Computed values

At the rVV10 level, TiZrSe2Te2 [#12] shows a volumetric mass density of 5.623 g cm⁻³, an average nearest-neighbor distance of 2.700 Å, an a-axis length of 14.46 Å, a b-axis lattice constant of 3.803 Å, a unit cell dimension c of 6.603 Å and a conventional unit cell angle β of 116.0 degrees.